Calculated properties

compound & space group & method & nearest neighbours (Mo–Mn) [Å] & nearest neighbours (Nb–Mn) [Å] \\
\hline
tetragonal Nb4MoMn5 & P4/mmm & r²SCAN & 2.63 & 2.64 \\